gas-phase reaction of RhCl(CO) with H<sub>2</sub>O giving the oxidative-addition product RhH(OH)Cl(CO); ωB97X-D3(BJ); 298 K reaction entropy at 1 bar: -135.6 J/(mol K); vibrational zero-point term in Δ<sub>r</sub>H: 3.1 kJ/mol
gadolinium-doped Hf<sub>0.5</sub>Zr<sub>0.5</sub>O<sub>2</sub> in the polar Pca2_1 phase, Gd on 6.25% of cation sites with compensating V_O on 1.56% of O sites, biaxially strained (-1%) (001) film, single Hf<sub>15</sub>Zr<sub>15</sub>Gd<sub>2</sub>O<sub>63</sub> SQS, coherent polarization reversal by exchange of the polar and nonpolar spacer layers; PBEsol (remark: not checked against measurements); polarization reversal barrier: 48.4 meV per formula unit; E<sub>reversed</sub> − E<sub>initial</sub> (dopants fixed in place): 22.1 meV per formula unit; spontaneous polarisation along c, taken as half the switched charge: 51.6 μC/cm²
the reaction Ir(cyclo[CCH2CH2CHCHCH2CH2CH])* → Ir* + cyclo[CCH2CH2CHCHCH2CH2CH]* on Ir(111) precovered with 3.9 O per nm², 1.03 nm² cell; r²SCAN+rVV10//rev-vdW-DF2 (remark: the same calculation in rev-vdW-DF2 missed its lab check on clean surfaces' barriers; the saddle has no imaginary mode on a rigid slab; the layer rearranges into a higher form than its reference, and a lower one may exist; the barrier may be too low, as DFT didn't follow the whole path; DFT didn't follow the whole path); barrier height from the adsorbed reactant to the transition state: 2.14 eV; reverse E<sub>a</sub> relative to isolated adsorbed products: 1.36 eV; ΔΔE_TS (covered − clean, each vs. gas phase): 0.42 eV
reactant complex of the gas-phase abstraction Ni(EtCp)2 + OH → Ni(cyclo[C(CHCH3)CHCHCHCH])(EtCp) + H2O, doublet state; PW6B95-D3(BJ)//ωB97X-D3(BJ) (remark: not checked against measurements); H(298 K) − ΣH(free reactants, 298 K): -103.8 kJ/mol
reaction C<sub>7</sub>H<sub>6</sub>NO<sub>4</sub>⁺(aq) ⇌ C<sub>7</sub>H<sub>5</sub>NO<sub>4</sub>(aq) + H⁺(aq), ligand, in any protonation state: dipicolinate; PBE0-D3(BJ)/SMD//B3LYP-D4 with no outer waters and a literature proton hydration energy (remark: the same calculation in ωB97M-V/SMD missed its lab check; the method's mean absolute error on like measurements is 3.8 log units); pKa (25 °C): -2.6
monoclinic Ga<sub>2</sub>O<sub>3</sub>, interstitial Ga paired with substitutional N on the O site, charge state +2, Ga site with 4 O neighbours at 1.84–1.87 Å and O site with 3 Ga neighbours at 1.84–1.94 Å; r²SCAN; mean QTAIM charge q(O) of 2 atoms 3.0 Å from the centre of the defect: -1.31 e; mean QTAIM charge q(O) of 2 atoms 3.2 Å from the centre of the defect: -1.30 e; Bader effective charge of an individual O atom at a distance of 3.3 Å from the defect center: -1.30 e; Bader effective charge of an individual Ga atom at a distance of 3.6 Å from the defect center: 1.90 e; Bader effective charge of an individual O atom at a distance of 3.7 Å from the defect center: -1.30 e; Bader effective charge of an individual Ga atom at a distance of 3.8 Å from the defect center: 1.93 e
the gas-phase dissociation MoO2Me⁻ → MoO2 + CH3⁻; ωB97M-V//ωB97X-D3(BJ) (remark: not checked against measurements; a ground state's spin is unsure); ΔE<sub>diss</sub>(0 K): 4.93 eV
Ge(111) surface with Cl termination, reaction GeH4(g) + Cl* → H* + GeH3Cl(g) (exchange with a surface group; the two bonds swap partners) at a surface Ge atom, periodic surface cell, 1.25 nm²; HSE06-D3(BJ)//r²SCAN+rVV10 (remark: not checked against measurements); E<sub>a</sub> from the adsorbed state: 1.79 eV; transition-state energy relative to the separated reactants: 1.60 eV; E<sub>b</sub>,rev referenced to the adsorbed products: 1.92 eV; overall energy barrier including desorption (largest rise from any state to a later one): 1.79 eV
gas-phase reaction ZnH2 → Zn + H2; ωB97M-V//PBE0-D3(BJ) (remark: not checked against measurements); reaction enthalpy at 298 K: -6.3 kJ/mol; Δ<sub>r</sub>G (298 K, 1 bar): -33 kJ/mol; Δ<sub>r</sub>G (500 K, 1 bar): -52 kJ/mol; Δ<sub>r</sub>G (700 K, 1 bar): -72 kJ/mol
gas-phase dissociative electron attachment e⁻ + HfEt(NMe2) → HfEt + NMe2⁻; B2GP-PLYP-D3(BJ)//ωB97X-D3(BJ) (remark: not checked against measurements; the spin-orbit correction may lower a closed shell slightly too much); minimum energy thermochemically required for the reaction at 0 K: 3.66 eV
amorphous In-Zn-O with In:Zn = 1:5, O atom (bonded to 1 In and 3 Zn; 3.76 Å from the defect) at interstitial H (charge +1; as a hydroxyl; nearest metals Zn at 2.5 Å, Zn at 2.5 Å, Zn at 2.5 Å, Zn at 2.6 Å and Zn at 2.7 Å); LAK on r²SCAN geometries (remark: such values missed their lab check; a learned potential made the glass); oxygen-17 quadrupolar coupling C_Q: 2.03 MHz
ReCoB in Pnma, r2SCAN structure, axes b < a < c; HSE06; ballistic conductance per unit area across the (001) plane: 0.473 ×10¹⁵ S/m²; ballistic conductance per unit area across the (100) plane: 0.353 ×10¹⁵ S/m²; ballistic conductance per unit area across the (010) plane: 0.655 ×10¹⁵ S/m²; ballistic conductance per unit area across the (110) plane: 0.592 ×10¹⁵ S/m²; ballistic conductance per unit area across the (101) plane: 0.413 ×10¹⁵ S/m²; ballistic conductance per unit area across the (011) plane: 0.617 ×10¹⁵ S/m²
heavily nitrogen-doped 3C-SiC (F-43m, doping concentration 1.8×10²¹ cm⁻³, 3.7% Si-site substitution), periodic array of neutral dopants, at the undoped r2SCAN lattice, a competing form, site symmetry -43m; r²SCAN (remark: not checked against measurements); energy relative to the preferred configuration with 3m site symmetry: 0.30 eV; ⟨d<sub>NN</sub>⟩ around N: 1.785 Å; N off-center displacement: 0.00 Å
amorphous Al2O3 with 7.2 OH per nm², reaction O-H* + SiH2Cl2 → O-SiH2Cl* + HCl, 1.11 nm² cell, gas at 10 Pa; transition-state theory on r²SCAN+rVV10 (remark: this method missed its lab check on sticking probabilities; one patch of a glass that a learned potential made; other bonds change too; the saddle covers only part of the step; the slab has a lower form); log10(k_−1/s⁻¹) for the reverse step at 250 °C: 8.1; log10 of the fraction of impinging molecules that react at 250 °C: 0.0
reaction Ir(CH2CHCH2)(CO)3(g) + AlI3(g) + 1/2 H2(g) → IrAl(s) + CH3CHCH2(g) + 3 CO(g) + 3/2 I2(g); RPBE//rev-vdW-DF2 (remark: this method missed its lab check, putting depositions too far uphill); E<sub>elec</sub>(products) − E<sub>elec</sub>(reactants): 2.22 eV; reaction Gibbs energy at 200 °C with all gaseous species at partial pressures of 1 bar: 0.18 eV; reaction Gibbs energy at 300 °C with all gaseous species at partial pressures of 1 bar: -0.22 eV; reaction Gibbs energy at 400 °C with all gaseous species at partial pressures of 1 bar: -0.61 eV
clean AlN(10-10), C atom (in CH3; bonded to 3 H, and to Al of the surface; one of 2 alike) of reacted InMe3 (split into CH3In (on N) and 2 × CH3 (on Al)), θ = 1.08 nm⁻²; HSE06 ΔSCF on r²SCAN+rVV10 geometries (remark: not checked against measurements; other products may be lower); shift in carbon 1s binding energy from that of carbon bonded to 3 H and In in trimethylindium vapour: -1.20 eV
5L MoS<sub>2</sub> (AbA CaC AcA CaC AbA), stacking notation starts at the bottom, capitals mark anions; r²SCAN+rVV10 (remark: not checked against measurements); interlayer binding energy per interface: 22.24 meV/Å^2; dipole potential step (upper vacuum relative to lower vacuum): 0.0 mV; out-of-plane 2D polarization (positive upward): 0.000 pC/m
Si(111) whose top-layer Si atoms each carry one H, etch step (*Si)2SiF2 + HF(g) → (*Si)SiF3 + *SiH (HF breaking the Si-Si back bond; once the site has reacted with 1 HF), 1.15 nm^2 surface supercell; ωB97M-V//r²SCAN+rVV10 (remark: not checked against measurements); pre-reaction adsorption energy, negative for a bound state: -0.25 eV; product energy with respect to the separated reactants: -1.30 eV
HfSiO<sub>4</sub> in I4<sub>1</sub>/amd, substitutional B on the Hf site; HSE06 (remark: a charge may not be stable; the host's gap may be too narrow; not checked against measurements); ε(3+/2+) − E<sub>v</sub>: 0.64 eV; E<sub>c</sub> − ε(3+/2+): 6.58 eV; ε(2+/+) − E<sub>v</sub>: 0.75 eV; E<sub>c</sub> − ε(2+/+): 6.46 eV
OH-terminated amorphous SiO<sub>2</sub> (4.1 OH nm⁻²), reaction O-H* + Hf(NEtMe)4 → O-Hf(NEtMe)3* + HNEtMe (Hf(NEtMe)4 = tetrakis(ethylmethylamido)hafnium) at a full inhibitor layer of butylphosphonic acid (bound by BuPO3H2 + OH* → PC4H10O3* + H2O; 3.4 per nm²), simulation cell cross-section 1.45 nm²; optB88-vdW//r²SCAN+rVV10 (remark: not checked against measurements; from a constrained structure, not a true saddle; one patch of a glass that a learned potential made; the slab has a lower form); transition-state energy relative to the separated reactants: 4.17 eV; activation barrier relative to the adsorbed state: 5.55 eV
single gas-phase pair of neutral Mn and As atoms, lowest-energy electronic solution found, vs. two non-interacting atoms; scalar-relativistic PBE0 (remark: not checked against measurements); interatomic potential energy U(r) at r = 0.6 Å: 729.8 eV; interatomic potential energy U(r) at r = 0.7 Å: 440.1 eV; interatomic potential energy U(r) at r = 0.8 Å: 271.3 eV; interatomic potential energy U(r) at r = 0.9 Å: 167.7 eV; interatomic potential energy U(r) at r = 1 Å: 104.4 eV; interatomic potential energy U(r) at r = 1.1 Å: 65.83 eV
restructured hydroxylated hexagonal La<sub>2</sub>O<sub>3</sub>(0001) carrying OH, following ligand exchange of 10.0 OH nm⁻² for Br, 1.20 nm^2 surface supercell; RPBE//r²SCAN+rVV10 (remark: a rebuilt layer, which a real surface needn't reach); shift of the vacuum level from the unmodified surface, relative to the potential deep in the slab: 2.27 eV
gaseous AlMe, name: methylaluminium; ωB97X-D3(BJ); net Hirshfeld charge on the Al atom: 0.24 e; charge on the methyl ligand from Hirshfeld population analysis: -0.24 e
elementary step SiClN(CH<sub>3</sub>)<sub>2</sub>* → N(CH<sub>3</sub>)<sub>2</sub>* + SiCl* over silicon-terminated ZrSi<sub>2</sub>(021) indexed with c < a < b; rev-vdW-DF2; stretched N-Si bond length in the TS geometry (bond breaking): 2.61 Å; rigid-slab imaginary frequency at the first-order saddle point, given as a positive number: 189 cm-1; net Bader charge of the adsorbate at the transition state: -0.76 e; zero-point vibrational energy correction to the forward reaction barrier: -0.05 eV
bare Cu(111) versus amorphous SiO2 with 4.1 OH per nm², initial uptake of Mo(CO)6 with no inhibitor, precursor at 10 Pa; transition-state theory on r²SCAN+rVV10 (no better than guessing on published processes) (remark: this method missed its lab check on sticking probabilities; first steps on ideal surfaces, not a film's selectivity; one patch of a glass that a learned potential made; the limits are for a further step that takes 1 s or no time; the slab has a lower form; this approach missed its lab check on selectivity; uptake on Cu(111) may be too high); lower limit of log10 r<sub>uptake</sub>(Cu(111)) − log10 r<sub>uptake</sub>(SiO<sub>2</sub>) at 350 °C: 4.7; upper bound on log10 of the uptake-rate ratio, Cu(111) to SiO<sub>2</sub>, at 350 °C: 8.1
amorphous TiO2 with 4.1 OH per nm², tricarbonyl(trimethylenemethane)ruthenium adsorbed on a full inhibitor layer of acetic acid (bound by AcOH + OH* → C2H3O2* + H2O; 4.1 per nm²), 1.46 nm² cell, gas at 10 Pa; transition-state theory on ωB97M-V//r²SCAN+rVV10 (remark: not checked against measurements; one patch of a glass that a learned potential made; with estimated vibrations); log10 of the equilibrium site occupancy (fraction of sites) by the intact molecule at 250 °C, neglecting reactions: -6.3
single gas-phase pair of neutral Se and Lu atoms, head-on approach along the lowest potential curve found, at the stated c.m. energy; scalar-relativistic ωB97M-V (remark: not checked against measurements); distance of closest approach at 1 eV: 1.850 Å; distance of closest approach at 3 eV: 1.787 Å; distance of closest approach at 10 eV: 1.639 Å; distance of closest approach at 30 eV: 1.422 Å; distance of closest approach at 100 eV: 1.144 Å; distance of closest approach at 300 eV: 0.902 Å
clean monoclinic HfO<sub>2</sub>(-111), ordered monolayer of the amine C8H19N (R-NH2 → RNH2*, R = octyl), 4.58 molecules per square nanometre, with 2 in the computational cell; rev-vdW-DF2; count of tail torsion angles in the gauche state: 0 per cell; ⟨N<sub>bonds</sub>⟩ (molecule–surface): 1 per molecule; mean N_ads–Hf_surf bond length: 2.42 Å
TiN(111), with a full layer of NH in the places of the next N, reaction N-H* + Hf(NMe2)4 → N-Hf(NMe2)3* + HNMe2 (first ligand exchange), periodic surface cell, 0.93 nm²; rev-vdW-DF2//r²SCAN+rVV10 (remark: r2SCAN+rVV10 missed its lab check on barriers; crowded by its periodic images; includes a rearrangement after desorption); overall energy barrier including desorption (largest rise from any state to a later one): 0.79 eV
Si<sub>0.5</sub>Ge<sub>0.5</sub>(100)-(2×1):H with one H per dimer atom, Zr atom (in C6H18N3Zr; bonded to 3 N, and to Si of the surface) of the adsorbed product of the step Si-H* + Zr(NMe2)4 → Si-Zr(NMe2)3* + HNMe2, θ = 0.82 nm⁻²; r²SCAN ΔSCF on r²SCAN+rVV10 geometries (remark: not checked against measurements; one random arrangement of the alloy; the product may have lower forms; less sure for a transition metal in a compound); core-level Zr 3d5/2 binding-energy shift (relative to Zr bonded to 4 N in gaseous Zr(NMe2)4): -0.17 eV; initial-state part of the Zr 3d5/2 shift (relative to Zr bonded to 4 N in gaseous Zr(NMe2)4): 1.29 eV; final-state (screening) part of the Zr 3d5/2 shift (relative to Zr bonded to 4 N in gaseous Zr(NMe2)4): -1.46 eV
the gas-phase reaction Hf(CH3O)(MeCp)2(CH3) + SiH3OH → Hf(OSiH3)(MeCp)2(CH3) + CH3OH, second reactant: a molecular model of a lone silanol, in its smallest model; surface modeled: silica; ωB97X-D3(BJ); 298 K reaction entropy at 1 bar: -9.1 J/(mol K); vibrational zero-point term in Δ<sub>r</sub>H: 2.9 kJ/mol
hexagonal GaN, vacancy on the Ga sublattice paired with substitutional B on the Ga site, overall spin moment 2 μB when the defect charge is -1, 1 μB when it is -2; HISS (remark: such barriers missed their lab check, and real ones can be far lower); Marcus activation energy for electron capture by the defect in charge state -1: 0.39 eV; hole capture barrier from Marcus theory (initial charge state -2): 0.85 eV